First-principles data

With r2SCAN on r2SCAN+rVV10 geometries, we obtain for a C atom (bonded to 2 C and N) of intact adsorbed aniline on (001)-oriented anatase TiO2 after surface hydroxylation (4.7 × 10¹⁴ terminal OH groups/cm²) (0.78 nm⁻² coverage) (remark: the real surface's full reconstruction is left out) a Bader charge on C in the ground state of 0.23 e, a C Bader charge (core-hole state, incl. hole charge) of -0.88 e and a change in adsorbate Bader electron population from the ground state to the core-hole state (overestimates electron transfer) of 0.13.
With r2SCAN on r2SCAN+rVV10 geometries, we obtain for a C atom (in C10H30N5Ta; bonded to 3 H and N; one of 10 alike) of reacted Ta(NMe2)5 (split into C8H24N4Ta (on Hf and O) and C2H6N (on Hf)) on bare monoclinic-phase HfO2 (001) substrate (0.95 nm⁻² coverage) (remark: the surface is metastable, as it has a lower form; includes a rearrangement of the slab; other products may be lower) a Bader charge on C in the ground state of 0.41 e, a C Bader charge (core-hole state, incl. hole charge) of -0.78 e, a change in adsorbate Bader electron population from the ground state to the core-hole state (overestimates electron transfer) of 0.11 and a max–min spread in initial-state C 1s chemical shifts among like atoms of 1.25 eV.
With r2SCAN on r2SCAN+rVV10 geometries, we obtain for a surface C atom (bonded to 3 Si, and to P of the adsorbate; level with the adsorbate-free surface's top heavy atom) beside reacted PH3 (split into PH2 (on C) and H (on Si)) on clean 4H-SiC (11-20) (0.93 nm⁻² coverage) (remark: other products may be lower) a Bader charge on C in the ground state of -2.48 e and a C Bader charge (core-hole state, incl. hole charge) of -2.26 e.
Calculations on a C atom (in C10H28GeO2SbSi2; bonded to 3 H and Si; one of 6 alike) of the adsorbed product of the step O-Ge(OEt)3* + Sb(SiMe3)3 → O-Ge(OEt)2(Sb(SiMe3)2)* + SiMe3(OEt) (earlier: Ge(OEt)4 binds at O-H and loses OEt as EtOH) on hydroxylated α-cristobalite SiO2(101) (single silanols, 4.9 OH/nm²) (0.61 nm⁻² coverage) with r2SCAN on r2SCAN+rVV10 geometries (remark: the product may have lower forms) yield a Bader charge on C in the ground state of -0.78 e and a max–min spread in initial-state C 1s chemical shifts among like atoms of 0.44 eV.